DFT results

PBEsol gives the (110) surface of Rb2NaCrF6 [Fm-3m] (11.9 Å film) an IP of 4.33 eV. rVV10 gives a two-dimensional (2D) nanosheet of IrNiSe4 [C2/m, monoclinic] (3 layers) an electron work function of 5.45 eV. HSE06 gives a (001) slab of Ni8Ga2Sb (about 11 Å thick (on the ordered crystal's own axes), with Co for the outermost Ni) (remark: doubtful) an electron work function of 4.28 eV. LDA predicts that the (0 1 0) surface of In2HfSiO7 [Cm, monoclinic] (13.2 Å film) has a CBM depth below vacuum of 4.62 eV.